Computed values

[HSE06] Cd2HgTe3 (space group Cc): lattice constant a = 8.039 Å, lattice constant b = 13.93 Å, lattice constant c = 8.041 Å, density = 6.327 g/cm³, mean distance to the nearest neighbour = 2.841 Å, β of the conventional cell = 109.5 °
[r²SCAN] Hf3Cu (space group P4/mmm), Zr substituting for Hf (13-fold site), 1 in 24: lattice constant a = 3.149 Å, lattice constant c = 7.854 Å, mean distance from the doped site to its 13 nearest neighbours = 3.082 Å, change in volume per atom = 0.170 %
[r²SCAN] AgCuInGaSe4 (space group I-4), Zn replacing Cu (Zn_{Cu}), substituted fraction x = 1/4: lattice constant a = 5.934 Å, lattice constant c = 11.43 Å, mean distance from the doped site to its 4 nearest neighbours = 2.477 Å, change in volume per atom = 1.761 %
[r²SCAN] Sc2Zr3Ti3P4 (space group Pmm2): lattice constant a = 3.756 Å, lattice constant b = 3.763 Å, lattice constant c = 14.52 Å, density = 5.106 g/cm³, mean distance to the nearest neighbour = 2.667 Å, mean distance from Zr to its 5 nearest neighbours = 2.694 Å
[PBEsol] tin disulfide (SnS2) (space group I4_1/amd), As replacing S (As_{S}), substituted fraction x = 1/16: lattice constant a = 7.295 Å, lattice constant c = 10.47 Å, mean distance from the doped site to its 3 nearest neighbours = 2.716 Å, change in volume per atom = 0.389 %
[r²SCAN] CaMg5Sn6 (space group C2/m): lattice constant a = 9.760 Å, lattice constant b = 14.49 Å, lattice constant c = 4.617 Å, density = 5.003 g/cm³, mean distance to the nearest neighbour = 3.112 Å, β of the conventional cell = 117.3 °
[PBEsol] calcium manganese pyrophosphate (CaMnP2O7) (space group P-1), N replacing O (N_{O}) (site 7 of 7), substituted fraction x = 1/28: lattice constant a = 6.604 Å, lattice constant b = 6.529 Å, lattice constant c = 6.559 Å, mean distance from the doped site to its nearest neighbour = 1.589 Å, change in volume per atom = -0.899 %
[r²SCAN] Ti2CuAl3 (space group P3m1), Au replacing Cu (Au_{Cu}), substituted fraction x = 1/4: lattice constant a = 2.851 Å, lattice constant c = 13.33 Å, mean distance from the doped site to its 12 nearest neighbours = 2.791 Å, change in volume per atom = 1.411 %